DFT results

sublimation Fe2(C9H20N3)2(hmds)2(s) → Fe2(C9H20N3)2(hmds)2(g) (C9H20N3 has SMILES CCN(CC)C(=[N-])N(CC)CC), molecular solid, space group: P-1, formula units per primitive cell: 2 | r2SCAN-D4//rev-vdW-DF2 (remark: the same calculation in rev-vdW-DF2 missed its lab check on differences between like compounds; the crystal's bond lengths may be wrong, to judge by measurements) | sublimation energy excluding zero-point and thermal contributions: 163.9 kJ mol⁻¹ | subl. enthalpy (298 K, ΔE_static − 2RT approximation): 158.9 kJ mol⁻¹ | D4 contribution to ΔE_sub (static): 125.0 kJ mol⁻¹
solid B3N3Cl6 (SMILES ClB1N(Cl)B(Cl)N(Cl)B(Cl)N1Cl), molecular crystal, space group R3, 1 formula unit per primitive cell | r2SCAN-D4//rev-vdW-DF2 (remark: the same calculation in rev-vdW-DF2 missed its lab check on differences between like compounds) | sublimation energy excluding zero-point and thermal contributions: 95.2 kJ mol⁻¹ | molar sublimation enthalpy Δ_subH_m(298 K): 90.4 kJ mol⁻¹ | D4 contribution to ΔE_sub (static): 56.3 kJ mol⁻¹